{"formula": "ordered MoSe1.5Te0.5", "sg": "P3m1, #156", "case": "neutral V_{Se} center (site 3 of 3), biaxial ε_∥ = -1.5% on (0001), 24 atoms/cell", "xc": "PBE+D2", "calculated energy gap between occupied and unoccupied states [eV]": 0.191}
{"formula": "palladium silicide", "sg": "P31m, #157", "case": "neutral Si_{Pd} center (4-fold site), simulation box of 27 atoms", "xc": "DFT-LDA", "density of states N(E) averaged over approximately E_F ± 0.4 eV [states/eV per atom]": 0.233}
{"formula": "1T-PtSe2", "sg": "P-3m1", "case": "sheet, 1 layer", "xc": "GGA-PBE", "valence band maximum below the vacuum level [eV]": 5.64}
{"formula": "Rb2BiSbAl2O7", "sg": "P3m1, #156", "xc": "GGA-PBE", "formation energy per atom [eV/atom]": -2.11}
{"formula": "InGaMgO4", "sg": "R3m, #160", "case": "(11-20) slab, 6.7 Å thin film", "xc": "r²SCAN", "calculated smallest direct gap [eV]": 2.395}
{"formula": "SnCoO2", "sg": "R-3m, #166", "xc": "GGA-PBE", "density of states N(E) averaged over approximately E_F ± 0.4 eV [states/eV per atom]": 0.296}
{"formula": "ordered Sn0.25Si0.75", "sg": "Pmn2_1, #31", "case": "neutral V_{Si} center (next to 4 Si), 32-atom simulation cell, Sn-rich chemical potentials", "xc": "GGA-PBEsol", "defect formation energy [eV]": 1.85}
{"formula": "4H-zinc sulphide", "case": "(11-20) slab, 5.7 Å thin film", "xc": "r²SCAN", "conduction band minimum below the vacuum level [eV]": 3.17, "measured": "ZnS (cubic, F-43m): electron affinity 3.9 eV (298 K)"}
{"formula": "ordered Cd0.5Zn0.5O", "sg": "P3m1, #156", "case": "(11-20) slab, 6.9 Å thin film", "xc": "GGA-PBE", "conduction band minimum below the vacuum level [eV]": 4.90}
{"formula": "FeCo7", "sg": "P4/mmm", "xc": "GGA-PBEsol", "density of states N(E) averaged over approximately E_F ± 0.4 eV [states/eV per atom]": 1.142, "electron spin polarization in an energy window around E_F [%]": -52.19, "largest atomic spin magnetic moment [μ_B]": 2.534}
{"formula": "ThCu2Ge2", "case": "film, in (100) orientation,, ~8 Å thick, indexed on the ordered crystal's axes, outermost Cu replaced by Ag", "xc": "GGA-PBEsol", "density of states N(E) averaged over approximately E_F ± 0.2 eV [states/eV per atom]": 0.557}
{"formula": "ZnGeS3", "case": "free-standing 2D crystal", "xc": "GGA-PBEsol", "remark": "doubtful", "WF [eV]": 6.67}